Li3PSSe3 [Cm] / HSE06 / atomic volume: 22.0 Å^3/atom
InNi₂CuSb [P3m1] / r²SCAN+rVV10 / electronic DOS in a window of about ±0.2 eV centered on the Fermi energy: 0.340 states/eV per atom
Nb6Mo5Co [Immm] / PET-OMat-S (machine-learned potential) / atomic volume: 16.6 Å^3/atom
Zr₆SiSb₂ [P6̄2m] / r2SCAN / electronic DOS in a window of about ±0.2 eV centered on the Fermi energy: 0.371 states/eV per atom / G_Hill: 66.02 GPa / polycrystalline Young's modulus (Hill): 167.8 GPa / c11: 213.0 GPa / c12: 92.38 GPa / c13: 74.86 GPa